Simulation summary

- tetragonal Sr4Ca11AgO16 in I4/mmm, tetragonal: DFT (r2SCAN) net moment 0.00 μB/atom